Simulation summary

1. Sr₂SnHfO₆ (space group P4/mmm): DFT (PBE) atomic volume 14.1 Å^3/atom